Computed values

With DFT-PBE, we obtain for SiGe (Cm) a minimum nearest-neighbour distance for Si of 2.374 Å.